First-principles data

With r2SCAN, we obtain for an O atom (bonded to 2 In and 2 Zn; 3.04 Å from the defect) at interstitial H (charge -1; as a hydroxyl; nearest metals Zn at 2.2 Å, Ga at 2.2 Å, Ga at 2.6 Å, Zn at 2.8 Å and In at 3.1 Å) in InGaZnO$_{4}$ in the amorphous phase (remark: not checked against measurements; a learned potential made the glass; metals trap two of the electrons, and in HSE06 such forms are almost never as stable as charge +1; includes a lasting rearrangement of the glass; without the cell's charged background, about 0.2 eV higher per unit of positive charge; with the core hole its sign may differ) an O 1s XPS binding energy shift (initial-state approximation) referenced to the mean of all O sites in the defect-free film of 0.22 eV and an initial-state O 1s core-level binding energy shift relative to the same atom in the defect-free structure of -0.22 eV.